First-principles data

Calculations on rhombohedral ordered In₀.₅Ga₀.₅P₀.₅As₀.₅ in R3m with DFT-r2SCAN yield a computed energy gap of 0.30 eV.

Calculations on orthorhombic Na₂Bi₂O₃Se in Imm2 with MACE-MPA-0 (machine-learned potential) yield a ΔEf of -1.23 eV atom⁻¹.

Calculations on monoclinic YAlGa₂N₄ in Pm with PET-OMat-S+D3(BJ) (machine-learned potential) yield a volume of 12.7 Å³ per atom.

With DFT-PBEsol, we obtain for Ru4RhCo3 in Pmm2 (+2% biaxial strain in the (001) plane) a volume of 12.5 Å³ per atom.

As measured, MgAu (Pm-3m) has a = 3.259 Å (CsCl type). With DFT-PBEsol, we obtain for B2 MgAu a unit cell dimension a of 3.256 Å, a density of 10.64 g/cm^3 and a ⟨dNN⟩ of 2.820 Å.

Calculations on rhombohedral Ti₂CN in R3̄m with DFT-PBE yield a volume of 9.9 Å³ per atom.

With DFT-PBE, we obtain for orthorhombic HfPtSi in Pnma a ΔEf of -1.08 eV atom⁻¹.

With DFT-PBE, we obtain for GaAl2B2N5 in R3m a bulk modulus K of 225 GPa.

Calculations on tetragonal La₃TiAl₂O₉ in P4/mmm with vdW-DF-C09 yield a volume of 11.3 Å³ per atom.

With DFT-PBEsol, we obtain for cristobalite-type germanium oxide in P4₁2₁2 an effective mass of electrons of 0.45 m0.

Calculations on W2MoSnS8 in P-6m2 with GFN1-xTB (tight binding) (remark: doubtful: it relaxed to a cell whose proportions differ from the given one's by over 8%) yield an elastic stiffness constant C33 of 98.36 GPa and an elastic stiffness constant C44 of 4.72 GPa.

With HSEsol, we obtain for orthorhombic dirubidium trisulfide in Cmc2₁ a computed energy gap of 2.38 eV.

Calculations on cubic CuCoNiAl in F4̄3m with DFT-PBE (remark: not the ground state) yield an electronic DOS in a window of about ±0.2 eV centered on the Fermi energy of 1.259 states/eV per atom, an average Fermi velocity of 2.299 10⁵ m/s, a spin polarization near EF of -60.46 %, a largest on-site spin moment of 0.875 Bohr magnetons, an unscreened plasma energy averaged over polarisation directions of 5.334 eV and a directionally averaged resistivity–mean free path product of 6.735 10⁻¹⁶ Ω m².

Calculations on tetragonal ordered KTa₀.₅Nb₀.₅O₃ in P4mm (-1% biaxial strain in the (001) plane) with vdW-DF-C09 yield a volume of 12.6 Å³ per atom.

In experiments on Mn4N (Pm-3m), the saturation moment per atom is 0.228 μB (fcc). With PBE+D2, we obtain for Mn4N in Pm-3m (remark: doubtful) a magnetic moment of 0.27 μB/atom.

Calculations on monoclinic CdCo₂O₃ in C2/m with DFT-PBE yield an electronic DOS in a window of about ±0.4 eV centered on the Fermi energy of 0.627 states/eV per atom and a largest on-site spin moment of 2.358 Bohr magnetons.

With DFT-PBEsol, we obtain for trigonal ScMn₂Sb₂ in P3̄m1 a density of 6.235 g/cm^3, a ⟨dNN⟩ of 2.662 Å, a unit cell dimension a of 4.271 Å, a cell length c of 6.717 Å and a ⟨d⟩ from the Sc site to its 6 NNs of 2.944 Å.

With PBE+D3(BJ), we obtain for ZrCl4 in P2/c (+2.4% biaxial strain in the (010) plane, other dimensions held) an elastic strain energy of 2.017 meV/atom and a mean biaxial stress (tension positive) of 0.625 GPa.

With MACE-MPA-0 (machine-learned potential), we obtain for monoclinic CoPtPd₂Si₄ in Pm a lowest zone-center optical phonon frequency (negative if imaginary) of 68.99 cm^-1.

Calculations on monoclinic GeHf₂N₄ in P2₁/m with DFT-PBEsol (remark: doubtful) yield an effective mass of electrons of 0.44 m0.

With GFN1-xTB (tight binding), we obtain for rhombohedral Ti₄CN₃ in R3̄m (+0.75% biaxial strain in the (0001) plane) a volume of 9.4 Å³ per atom.

Calculations on CoNi2Ru in Cmmm with MACE-MPA-0 (machine-learned potential) yield a lowest zone-center optical phonon frequency (negative if imaginary) of 100.5 cm^-1.

Calculations on rhombohedral RuNiGe₄ in R3̄m (+1% biaxial strain in the (11-20) plane) with DFT-PBE yield a volume of 16.9 Å³ per atom.

Calculations on tetragonal Mn₃Ni₃Cd₂C₂ in P4mm with PET-OMat-S (machine-learned potential) yield a volume of 11.9 Å³ per atom.

With rev-vdW-DF2, we obtain for monoclinic ordered GeSe₀.₅Te₀.₅ in P2₁/m (+1.2% shear strain between [010] and [100]) an elastic strain energy of 0.605 meV/atom and a tangential stress of 0.629 GPa.

Calculations on W2IrAg in Pmm2 with DFT-PBE yield an electronic DOS in a window of about ±0.2 eV centered on the Fermi energy of 0.674 states/eV per atom and an average Fermi velocity of 3.833 10⁵ m/s.

Calculations on trigonal NbTiN₂ in P3m1 with DFT-PBE yield a volume of 12.8 Å³ per atom.

With PBE+D3(BJ), we obtain for tetragonal bismuthyl iodide a static relative permittivity of 44.0.

With DFT-PBEsol, we obtain for tetragonal Os₆Al₂C in P4/mmm a density of 16.59 g/cm^3, a ⟨dNN⟩ of 2.311 Å, a unit cell dimension a of 4.012 Å, a cell length c of 7.511 Å and a mean radius of the first coordination shell around the osmium site of 2.589 Å.

Calculations on vacancy-ordered double perovskite cesium hexaiodoplatinate (+1.6% biaxial strain in the (111) plane) with DFT-PBEsol (remark: doubtful) yield a hole conductivity effective mass (directional harmonic mean) of 0.841 m0.

Calculations on monoclinic Cr₃Se₄ in C2/m (+2% uniaxial strain along [010], other dimensions held) with DFT-PBE yield a magnetic moment of 1.43 μB/atom.

With DFT-PBEsol, we obtain for rhombohedral BAlP₂ in R3m a computed energy gap of 0.35 eV.